| formula | symmetry | theory | remark | formation energy per atom [eV/atom] |
|---|---|---|---|---|
| TiSeTe | P3m1 | DFT (LDA) | doubtful: it includes the strain energy of another functional's geometry | -0.9 |